non-crystalline In-Ga oxide of metal composition In:Ga = 1:2, 24 In atoms, pristine structure from quench run 4 / r²SCAN with semicore states (remark: such values missed their lab check, which had only other elements; a learned potential made the glass) / avg. ¹¹⁵In QCC magnitude (C_Q, all sites) 224 MHz / average magnitude of C_Q(¹¹⁵In) for the 10 In atoms bonded to 5 O 234 MHz / average magnitude of C_Q(¹¹⁵In) for the 13 In atoms bonded to 6 O 216 MHz
HF-induced rupture of the Zn–O bond of Zn(OH)(H₂O)₂–OIn(OH)₂(H₂O) in aqueous medium (cluster representing an oxide of In, Ga, Zn or Sn, like IGZO or ITO), microsolvated by 3 extra waters, 1 mol/L etchant, metal binds the entering ligand first / ωB97M-V/C-PCM//B3LYP-D4 (remark: this method missed its lab check; the metal has fewer neighbors than in many solids, so may react far more easily than its film; the metal may hold too few waters; ωB97M-V's barriers on metals are below measured ones; forms with a further bridge, which can be much lower, were left out) / ΔG‡ at 25 °C (maximum rise in G from the reactants or any prior minimum) 38.3 kJ mol⁻¹ / log10 of the reaction rate per bond in 1/s from the Eyring equation at 25 °C with 1 M etchant 6.1
3C-SiC(001)-2×1 with H on all other surface sites, reaction PH2* → PH* + H* (decomposition of an adsorbed fragment; the group's H moves to a surface Si atom that is bonded to its site) at the two atoms of one dimer (Si-PH2 and bare Si), surface cell area 1.52 nm² / transition-state theory on rev-vdW-DF2//r²SCAN+rVV10 (remark: r2SCAN+rVV10 missed its lab check on barriers; the reference surface relaxed to a lower form) / common logarithm of the reaction rate constant over the barrier (s⁻¹) at T = 1100 °C 9.7 / common logarithm of the reaction rate constant over the barrier (s⁻¹) at T = 1350 °C 10.3 / common logarithm of the reaction rate constant over the barrier (s⁻¹) at T = 1600 °C 10.6
hydroxylated anatase TiO2(001), with 4.7 terminal OH per nm², F atom (bonded to Cl) of intact adsorbed ClF3, coverage 0.78 per nm² / HSE06 ΔSCF on r²SCAN+rVV10 geometries (remark: not checked against measurements; the real surface's full reconstruction is left out; partly dissociated, with a bond stretched by over 18%; less sure, as electrons probably drifted into a level that the hole pulls down) / F 1s core-electron binding-energy shift relative to molecular ClF₃ in the gas phase, F bound to Cl, mean over 3 atoms -3.64 eV
reaction Mo(N(CH3)2)4(g) + 12 HCOOH(g) → Mo(s) + 7 CO2(g) + 10 CO(g) + 12 H2(g) + 3 CH4(g) + 4 NH3(g) / rev-vdW-DF2 (remark: this method missed its lab check, putting depositions too far uphill) / electronic energy of reaction 8.59 eV / free energy change of the reaction at 200 °C, 1 bar of each gas -9.04 eV / free energy change of the reaction at 300 °C, 1 bar of each gas -12.06 eV / free energy change of the reaction at 400 °C, 1 bar of each gas -15.09 eV
AuAl (P21/m), rearranged defect that replaces one Au with C, cell with β = 92° / DFT (r2SCAN) (remark: another form may be the real one) / relaxation volume V_rel calculated with a supercell of 240 lattice sites 2.1 Å3 / separation between the defect atom and its nearest Al neighbour 1.89 Å / net atomic charge of the C defect atom from Bader analysis -2.83 e
bare β-Ga2O3(010), C atom (bonded to 3 H and C; one of 2 alike) of intact adsorbed iPrOH, coverage 0.73 per nm² / r²SCAN ΔSCF on r²SCAN+rVV10 geometries (remark: its lab check passed, but had no case like this; the surface is metastable, as it has a lower form) / C 1s core-level binding energy (CLBE, from the surface's pre-adsorption vacuum level, aligned to one measured peak) 290.74 eV
amorphous indium gallium zinc oxide with an atomic ratio of In:Ga:Zn = 2:3:1, O atom (bonded to 1 In and 2 Ga; 3.61 Å from the defect) at an O vacancy holding one H (charge -1; as H on metal; the missing O was bonded to 2 In and 2 Ga; nearest metals Ga at 1.8 Å, In at 2.4 Å, Ga at 2.5 Å, In at 3.1 Å and In at 3.3 Å) / HSE06 on r²SCAN geometries (remark: such values missed their lab check; a learned potential made the glass; it may ionize in a larger cell; metals trap two of the electrons, and in HSE06 such forms are almost never as stable as charge +1) / ¹⁷O QCC (C_Q) 5.67 MHz
Si₂CN₄ (silicon carbodiimide nitride) (No. 41), Br_{N}, at the 8b Wyckoff position with 1 C nearest neighbours, average distance 1.21 Å / hybrid DFT (HSE06) (remark: a further charge may be stable) / highest thermodynamically stable charge state 2 e / minimum stable charge q_min 0.00 e
excess nitrogen atom in a-W₆₄B₂₀N₁₆, in one cell, at the highest saddle of the easiest endless path, with nearby atoms B 1.47, B 1.48, W 2.13, W 2.14, W 2.31 Å away / DFT (r2SCAN) (remark: a learned potential made the glass; no mode is imaginary here, as the unstable one also moves the host) / ω_min of the three N vibrational modes in the frozen-host approximation 249 cm-1 / middle of the three N normal-mode frequencies in a rigid host 545 cm-1 / N vibrational frequency (frozen host, highest of three modes) 842 cm-1
BAs (F-43m) with 3.12% of the B atoms replaced by Mg (1.1×10²¹ cm⁻³), periodically repeated neutral dopants, lattice constants fixed at the undoped r2SCAN values, no SOC / HSE06 on r²SCAN geometries (remark: not checked against measurements) / number of valence-band holes per acceptor 1 / calculated band gap Eg of the undoped host 1.820 eV
As vacancy near the interface of Al₀.₂₅Ga₀.₇₅As strained in-plane to the GaAs(001) lattice, 6.4 Å inside the GaAs layer from interface no. 1, 4-fold Ga coordination / HISS (remark: one site in one model; the defect moves or rebonds away from this site; not converged with the cell's size; the same calculation in HSE06 missed its lab check) / effective correlation energy U for defect charge q = -1 0.34 eV / effective correlation energy U for defect charge q = -2 -0.45 eV
fluorinated bixbyite Y₂O₃(111) surface (3.1 bridging F/nm²), O atom (in C5HF6O2; bonded to C, and to Y of the surface; one of 2 alike) of reacted hexafluoroacetylacetone (enol) (split into C5HF6O2 (on Y) and H (on O)), 0.52 nm⁻² coverage / r²SCAN ΔSCF on r²SCAN+rVV10 geometries (remark: not checked against measurements; other products may be lower; less sure, as electrons probably drifted into a level that the hole pulls down) / O 1s binding energy shift with respect to O bonded to C in Hhfac vapor -1.89 eV / final-state effect on the O 1s binding-energy shift with respect to O bonded to C in gaseous hexafluoroacetylacetone -1.25 eV
(101) surface of α-cristobalite SiO₂ with 4.9 Q³ silanols/nm², band of the antisymmetric C-H stretch of CH3 bonded to O (6 modes per cell) at the reacting site before the step O-Hf(OMe)3* + H2S → O-Hf(OMe)2(SH)* + MeOH (earlier: Hf(OMe)4 monomer binds at O-H and loses OMe as MeOH), 1.6 nm² supercell / DFT (PBEsol) (remark: not checked against measurements) / infrared intensity per cell for polarization perpendicular to the surface 23 km/mol
initially adsorbate-free Al(111) slab with F added at an areal density of 10.9 nm⁻², recoil ejection of AlF from the surface, 8.323 eV recoil of AlF as a whole along the outward surface normal, 4 Al-F bonds to the surface, Al 1.55 Å below the highest atom, 0.83 nm² cell, 0 K, single trajectory, departing fragment = kicked atoms plus any ligands still attached, minus any atoms that broke away / r²SCAN molecular dynamics / fragment magnetic moment from atomic-sphere integration, t = 152.04 fs 0.27 Bohr magnetons / fragment magnetic moment from atomic-sphere integration, t = 194.54 fs 0.26 Bohr magnetons
polar orthorhombic (Pca21) Hf₀.₅Zr₀.₅O₂ with Sc on 9.38% of the cation sites and V on 9.38% of the cation sites, fully relaxed, single Hf₁₃Zr₁₃Sc₃V₃O₆₄ SQS / DFT (r2SCAN) (remark: not checked against measurements) / unit-cell dimension a 5.299 Å / lattice constant b 5.017 Å / cell length c 5.066 Å
F/Si(100) at a coverage of 5.1 nm⁻² (substrate initially bare with p(2×2) buckled dimers), recoil ejection of SiF from the surface, 8.243 eV center-of-mass recoil of SiF along the outward normal, with its Si atom 1.51 Å below the highest atom and 3 Si-Si bonds to the substrate, cell area 1.18 nm², T = 0 K, one trajectory / r²SCAN molecular dynamics / ΔE_pot(t = 109.4 fs) 6.49 eV / ΔE_pot(t = 135.55 fs) 6.58 eV
HfZrO4 (Pc), Si on Hf's site next to a vacancy of O, on the O site with 2 Hf + 2 Zr neighbours at a mean 2.19 Å, net spin 1 μB at charge +1 and 0 μB at charge 0, in a metastable form at charge 0 / HISS (remark: one charge is never the lowest (negative U); such values missed their lab check) / vertical emission energy for radiative capture of an electron by the defect in charge state +1 0.69 eV / E_abs for electron photoemission to the conduction band from q = 0 (vertical) 2.59 eV
gas-phase proton-transfer reaction Ta(CH₃O)₄(NH₂) + NH₃ → Ta(CH₃O)₃(NH₂)₂ + CH₃OH / transition-state theory with Eckart tunneling on PBE0-D3(BJ)//ωB97X-D3(BJ) (remark: the same calculation in ωB97M-V missed its lab check on rates) / log10 of the bimolecular rate constant in cm³/(molecule·s) at 100 °C (high-pressure limit) -16.9 / log10 of the bimolecular rate constant in cm³/(molecule·s) at 200 °C (high-pressure limit) -16.3 / log10 of the bimolecular rate constant in cm³/(molecule·s) at 300 °C (high-pressure limit) -15.9 / log10 of the bimolecular rate constant in cm³/(molecule·s) at 400 °C (high-pressure limit) -15.6
gas-phase dissociative electron attachment e⁻ + TeH(hmds) → Te(hmds)⁻ + H, hmds: bis(trimethylsilyl)amido / r²SCAN-D4//ωB97X-D3(BJ) (remark: not checked against measurements) / 0 K thermochemical threshold energy 0.54 eV
Al(CH3CH(CH2)CH3)3I adsorbed on Al/Cu-terminated θ-CuAl2(101) / RPBE//rev-vdW-DF2 (remark: the same calculation in rev-vdW-DF2 missed its lab check) / formation energy (reference phases: Al(s), CH₄(g), HI(g), H₂(g)) 8.87 eV
amorphous indium gallium zinc oxide with an atomic ratio of In:Ga:Zn = 5:1:6, In atom (with a share of the trapped electrons; neighbours O at 2.16, 2.18 and 2.21 Å; nearest metal Zn at 3.06 Å; 2.33 Å from the defect) at an O vacancy holding two H (charge 0; as one H on metal and a hydroxyl; the missing O was bonded to 2 In and 1 Ga; nearest metals Ga at 1.9 Å, In at 2.3 Å, In at 2.5 Å, Zn at 3.2 Å and Zn at 3.8 Å) / HSE06 on r²SCAN geometries (remark: such values missed their lab check, which had only other elements; a learned potential made the glass; it may ionize in a larger cell) / C_Q (e²qQ/h) of ¹¹⁵In -271 MHz / electric field gradient asymmetry parameter 0.52
Ta₄N₅ (No. 87), Au_{Ta}, chemical-potential range limited by precipitation of the pure elements or by vacancies forming spontaneously, without other compounds as competing phases / DFT (r2SCAN) (remark: not checked against measurements) / Au impurity formation energy in the Ta-rich limit, referenced to bulk Au 6.16 eV / Au impurity formation energy in the N-rich limit, referenced to bulk Au 4.20 eV
amorphous indium gallium zinc oxide with an atomic ratio of In:Ga:Zn = 3:2:1, O atom (neighbours Ga at 1.85 Å (which has 5 O), In at 2.16 Å (6 O), In at 2.23 Å (6 O)), defect-free, melt-quenched sample 3, broadened by 1 eV, energy scale aligned to the experimental peak of ZnO / LAK with a full core hole on r²SCAN geometries (remark: not checked against measurements; a learned potential made the glass) / O K-edge absorption cross section at the 1st of 5 peaks 0.75 Mb / σ_abs at O K-edge peak 2 of 5 0.88 Mb / O K-edge XAS peak height (absolute cross section, 3rd of 5 peaks) 0.81 Mb / cross section at the 4th of 5 maxima in the O K-edge XANES 0.57 Mb / cross section at the 5th of 5 maxima in the O K-edge XANES 0.38 Mb
freestanding (1̄11)-oriented monoclinic Hf₀.₅Zr₀.₅O₂ (P21/c) thin film with a thickness of 6 cation layers, Hf and Zr in alternate planes, with 2 H2O taken up on each face, doped with 1 La for Hf and 1 interstitial H per 44 Å² cell, dopants in the outermost cation layer at the face with the higher vacuum level before doping / r²SCAN+rVV10 (remark: not checked against measurements; sensitive to the arrangement of H) / average change in bond vectors upon doping, cation layer 1 counted from the side whose vacuum level is higher before doping 0.36 Å / average change in bond vectors upon doping, cation layer 2 counted from the side whose vacuum level is higher before doping 0.06 Å / average change in bond vectors upon doping, cation layer 3 counted from the side whose vacuum level is higher before doping 0.02 Å / average change in bond vectors upon doping, cation layer 4 counted from the side whose vacuum level is higher before doping 0.00 Å / average change in bond vectors upon doping, cation layer 5 counted from the side whose vacuum level is higher before doping 0.00 Å / average change in bond vectors upon doping, cation layer 6 counted from the side whose vacuum level is higher before doping 0.01 Å
an O vacancy near the interface of GeO2 on Ge(001), 2.1 Å into the amorphous GeO2 from interface 1, total charge 0, reaction: Ge-Ge + HF → Ge-F + H-Ge / hybrid DFT (HSE06) (remark: one path at one site in one model; not checked against measurements) / transition-state energy relative to the isolated neutral site and gas-phase HF 2.13 eV / relative energy of the final state (zero: separated neutral site and HF gas molecule) 0.53 eV
(110)Si/SiO₂ structure, Si dangling bond (backed by three O) with added OH (charge 0; 4.5 Å into the amorphous SiO2 from the interface; nearest its centre are O at 0.5 Å, H at 1.0 Å and Si at 1.3 Å) in a stack / PBEsol on HSE06 geometries (remark: atoms' shifts narrowly missed their lab check; one small model of the interface) / change in initial-state Si 2p binding energy caused by the defect at one atom 1.3 Å from its centre 0.13 eV / change in initial-state O 1s binding energy caused by the defect at one atom 2.2 Å from its centre -0.04 eV / change in initial-state O 1s binding energy caused by the defect at one atom 2.4 Å from its centre -0.12 eV / change in initial-state O 1s binding energy caused by the defect at one atom 2.5 Å from its centre -0.12 eV / change in initial-state O 1s binding energy caused by the defect at one atom 2.7 Å from its centre 0.43 eV / change in initial-state O 1s binding energy caused by the defect at one atom 3.2 Å from its centre -0.16 eV
bare Pd(111) slab, As atom (bonded to 3 Pd of the surface) of reacted AsH3 (split into As (on Pd) and 3 × H (on Pd)), 0.95 nm⁻² coverage / PBEsol ΔSCF on r²SCAN+rVV10 geometries (remark: not checked against measurements; other products may be lower) / work-function-corrected As 3d5/2 binding energy shift vs. As with 3 bonded H neighbours in AsH₃ vapour (Φ of the adsorbate-free surface added) -2.60 eV
fluorinated m-HfO₂(001) with a bridging-F coverage of 7.6 nm⁻², subsequently modified by exchanging O for 2 F at 0.9 nm⁻², recoil ejection of HfF from the surface, outward-normal kick to the whole HfF group, 3 Hf-O and 3 Hf-F bonds to the surface, Hf 1.70 Å below the highest atom, 1.06 nm² cell, 0 K / r²SCAN+rVV10 on r²SCAN geometries (remark: not checked against measurements) / unrelaxed removal energy of neutral HfF (all atoms fixed) 21.31 eV
Hf₀.₅Zr₀.₅O₂:Zn (3.12 cat%) in the monoclinic P21/c phase with compensating V_O on 1.56% of sites, polar-phase (111) in-plane lattice, ε∥ = +2%, this phase in its lowest-energy epitaxial orientation, single quasirandom Zr₁₆Hf₁₅ZnO₆₃ supercell / HSE06 on r²SCAN+rVV10 geometries (remark: not checked against measurements) / energy above the polar Pca2_1 film -8.5 meV per formula unit
otherwise clean (110)-oriented GaSb surface, reaction PH3(g) + Cl* → PH2* + HCl(g) (exchange with a surface group; the molecule's H atom bonds to the surface group's Cl atom, and the rest of the molecule stays on the surface) at a surface Ga atom, adjacent Sb-H group, surface supercell of 1.58 nm² / r²SCAN+rVV10 (remark: not checked against measurements; the saddle may be that of another motion) / activation barrier from the adsorbed state 1.19 eV / apparent activation energy (TS relative to the separated reactants) 0.21 eV / energy barrier of the reverse surface reaction, from adsorbed products 0.03 eV / energetic span δE, max(Ej − Ei) with state j after state i, desorption included 1.73 eV
amorphous Ga-Zn oxide (Ga:Zn = 2:1), Ga atom (bonded to 4 O; 3.92 Å from the defect) at interstitial H (charge +1; as a hydroxyl; nearest metals Ga at 2.3 Å, Ga at 2.4 Å, Ga at 2.6 Å, Ga at 3.3 Å and Ga at 3.3 Å) / LAK on r²SCAN geometries (remark: such values missed their lab check; a learned potential made the glass) / ⁷¹Ga QCC (C_Q) 18.6 MHz